Computed values

| Compound | Symmetry | Method | E_f [eV atom⁻¹] |
|---|---|---|---|
| In₇Mg₁₂La₂ | P3̄ | DFT (r2SCAN) | -0.2 |
| C₈H₁₀O₈P₂U | P2₁/c | r²SCAN+rVV10 | -1.1 |